Compound, System, Method, Remark, Result
baddeleyite (ZrO2), "La substituting for Zr complexed with Ti substituting for Zr, charge 0, spin 1/2, about C1 symmetry, nucleus: O with 3 Zr at 2.06 to 2.14 Å, 2.68 Å from the atom with the most spin", r²SCAN on HSE06 geometries, "a lower, rearranged state exists", Voronoi spin population of the atom 0.032 electrons
amorphous Ga2O3, "Ga atom (bonded to 5 O at 1.90 to 2.02 Å), defect-free, quenched sample 7", LAK on r²SCAN geometries, such values missed their lab check; a learned potential made the glass, ⁷¹Ga quadrupolar coupling constant C_Q 13.5 MHz
rock salt AlN with Sr on 8.33% of the cation sites and Zr on 8.33% of the cation sites, "stress-free, one quasi-random Al40Sr4Zr4N48 cell", r²SCAN+rVV10, -, CN_eff(Al) 5.2; average bond distance of Al to its bonded neighbors 2.029 angstrom; CN_eff(Zr) 5.7; average bond distance of Zr to its bonded neighbors 2.172 angstrom; CN_eff(Sr) 5.9; average bond distance of Sr to its bonded neighbors 2.380 angstrom
α-cristobalite SiO2(101) with a single-silanol density of 4.9 nm⁻², "band of the Si-O stretch of OH bonded to Si (mixed with the bend of OH bonded to Si; motion of the slab's own bonds; the lower in wavenumber of 2 such; one mode per cell) at the reacting site before the step O-Hf(C5H5)2Cl* + H2O → O-Hf(C5H5)2(OH)* + HCl (earlier: HfCp2Cl2 binds at O-H and loses Cl as HCl), 1.6 nm² cell", PBEsol, such values missed their lab check in r2SCAN+rVV10, harmonic normal-mode frequency 870 cm-1
gaseous Fe(cod), "name: (1,5-cyclooctadiene)iron", G0W0@ωB97X-D3(BJ)//ωB97X-D3(BJ), not checked against measurements; spin-contaminated, "binding energy of occupied level 31 counted down from the HOMO, degenerate levels counted once 23.8 eV; binding energy of occupied level 32 counted down from the HOMO, degenerate levels counted once 25.4 eV"
θ-TaN(0001) terminated by a full layer of NH at the sites of the next N layer, "reaction N-H* + SiMe3(NMe2) → N-SiMe3* + HNMe2 (first ligand exchange), 0.89 nm² cell", RPBE//r²SCAN+rVV10, not checked against measurements; its electronic state is in doubt, "reactant adsorption energy (negative if bound) 0.45 eV; energy of the separated products relative to the separated reactants 0.63 eV; product-complex energy relative to the separated reactants (products adsorbed, not yet desorbed) 0.93 eV; product desorption energy -0.29 eV"
wurtzite GaN, "Ge substituting for Ga complexed with Li substituting for Ga, charge 0, spin 1/2, about Cs symmetry, nucleus: Li with 3 N at 1.95 to 2.01 Å, part of the defect, 2.43 Å from the atom with the most spin", r²SCAN on HSE06 geometries, -, isotropic HFCC of ⁷Li -7.34 MHz; dipolar HFCC A_dip of ⁷Li (A∥ = A_iso + 2A_dip) 2.29 MHz; CQ(⁷Li) -0.38 MHz; Voronoi spin population of the atom 0.018 electrons
(0001) face of β-Si3N4 bearing 6.0 NH2 and 6.0 NH per 100 Å², "reaction N-H* + GeMe4 → N-GeMe3* + CH4 (first ligand exchange), 1.50 nm² cell", HSE06-D3(BJ)//r²SCAN+rVV10, -, "post-reaction slab LUMO (vs. vacuum, any volatile product removed) -0.74 eV"
"amorphous multicomponent oxide with In, Ga and Zn cations in a mole ratio of 2:3:1", "Ga atom (neighbours O at 1.82, 1.83, 1.83 and 1.89 Å; nearest metal Ga at 3.31 Å; 2.41 Å from the defect) at interstitial H (charge +1; as a hydroxyl; nearest metals Ga at 2.4 Å, Ga at 2.5 Å, Ga at 3.2 Å, Ga at 3.2 Å and In at 3.5 Å)", r²SCAN ΔSCF, "not checked against measurements; a learned potential made the glass; includes a lasting rearrangement of the glass; without the cell's charged background, about 0.2 eV higher per unit of positive charge", Ga 2p core-level shift (CLS) from the mean Ga binding energy in the pristine film 0.09 eV
NH2O⁻-mediated Ge–Si bond scission in the SiGe model cluster GeH(OH)2-SiH3 in water, "3 further explicit waters, etchant at 1 mol/L, associative path", LC-ωPBE-D3(BJ)/SMD//B3LYP-D4, this method missed its lab check, "product-complex free energy at 25 °C, referenced to the free reactants -12.2 kJ mol⁻¹"
reaction Al(N(CH3)2)3* → Al(N(CH3)2)2* + N(CH3)2* on Al/Sc-terminated Al3Sc(111) precovered with 2.0 acac per nm², "2.03 nm² cell, acac: acetylacetonate", rev-vdW-DF2, -, "length of the breaking Al-N bond in the transition state 2.90 angstrom; magnitude of the imaginary frequency at the transition state in the rigid-slab approximation 164 cm-1; q_ads(TS), net Bader charge -1.27 e; zero-point energy correction to the forward activation energy -0.03 eV"
cleavage of the Ge–O bond by H3PO4 in water for the Ge(OH)3-OSiH3 cluster model of oxidized SiGe, "4 further explicit waters, etchant at 1 mol/L, associative path", ωB97M-V/SMD//B3LYP-D4, this method missed its lab check, "electronic energy of the pre-reaction complex with respect to the separated reactants -44.5 kJ mol⁻¹; Eel(TS1, Ge-O formation) − Eel(separated reactants) -37.4 kJ mol⁻¹; electronic energy of intermediate 1 (adduct) referenced to the infinitely separated reactants -53.0 kJ mol⁻¹; second-step (H transfer) transition-state electronic energy relative to the reactants at infinite separation -28.2 kJ mol⁻¹; ΔE_elec of INT2 (adduct) vs. separated reactants -31.9 kJ mol⁻¹; ΔEel of the Ge–O bond-breaking transition state TS3 vs. separated reactants -25.4 kJ mol⁻¹"